Simulation summary

r²SCAN+rVV10 gives Rb5AsSe4Cl2 in Amm2, orthorhombic a formation energy of -1.35 eV/atom.
r²SCAN+U gives CuZnSnO4 in Imma a Curie Weiss temperature of 15 K.